Simulation summary

Within DFT (r2SCAN), Bi2 O6 Sr1 Ti1 (R3, #146) (remark: elastically unstable) is found to have a density of 7.23 g/cm³.

Within DFT (r2SCAN), Cu8 Ga3 Mg1 (P3m1, #156) is found to have a formation energy of 0.0 eV/atom.

Al1 Ga2 Sc6 (P-62m, #189) was studied in DFT (r2SCAN), where its plasma frequency equals 2.89 eV, its rms Fermi velocity equals 3.77 ×10⁵ m/s, its resistivity times mean free path equals 23.7 ×10⁻¹⁶ Ω m², its lowest plasma frequency equals 1.39 eV, its highest plasma frequency equals 4.61 eV and its resistivity times mean free path along best axis equals 10.0 ×10⁻¹⁶ Ω m².

Within hybrid DFT (HSE06), Na2Fe(SO4)2·4H2O (P21/c) is found to have a computed band gap of 4.4 eV.